DFT results

[PBEsol] Cd3BaF8 (Pm-3m): mean electronic dielectric constant ε∞ = 2.779, long-wavelength refractive index n∞ averaged over polarisation directions = 1.667, birefringence Δn (ne − no) = 0.000